Calculated properties

ordered chalcopyrite ZnSnP2 (temperature: 300, doping: 18) was studied in r2SCAN's bands with HSE06's correction to the gap (with spin-orbit coupling), where its calculated CBM − VBM energy difference with spin-orbit interaction (negative for overlap) equals 1.71 eV.

SrMgSbH (space group No. 156) (temperature: 600, doping: 20) was studied in r2SCAN, where its calculated CBM − VBM energy difference with spin-orbit interaction (negative for overlap) equals 1.81 eV.

Within r2SCAN's bands with HSE06's correction to the gap (with spin-orbit coupling), Cs3VSe4 (space group No. 217) is found to have a calculated CBM − VBM energy difference with spin-orbit interaction (negative for overlap) of 2.27 eV.

Within r2SCAN's bands with HSE06's correction to the gap (with spin-orbit coupling), Li4CaAs2 (space group No. 194) (temperature: 600, doping: 20) is found to have a calculated CBM − VBM energy difference with spin-orbit interaction (negative for overlap) of 1.32 eV.